Computed values

LAK on r2SCAN geometries run on amorphous In-Zn-O with In:Zn = 1:2, Zn atom (bonded to 4 O; 2.53 Å from the defect) at an O vacancy (charge +2; the missing O was bonded to 5 Zn; nearest metals Zn at 2.0 Å, Zn at 2.1 Å, Zn at 2.1 Å, Zn at 2.5 Å and Zn at 2.5 Å) (remark: such values missed their lab check; a learned potential made the glass; includes a lasting rearrangement of the glass; the sign means little, as η is near 1) finished: ⁶⁷Zn quadrupole coupling constant (C_Q) = 30.6 MHz
HSE06 on r2SCAN geometries run on In-Ga-Zn oxide (amorphous, 1:3:2 metal atomic ratio), Zn atom (bonded to 6 O; to 5 O without the defect; 3.84 Å from the defect) at an O vacancy (charge +2; the missing O was bonded to 2 Ga and 1 Zn; nearest metals Ga at 1.9 Å, Zn at 2.1 Å, Ga at 2.6 Å, Ga at 3.2 Å and Zn at 3.3 Å) (remark: such values missed their lab check; a learned potential made the glass) finished: ⁶⁷Zn quadrupole coupling constant (C_Q) = 23.1 MHz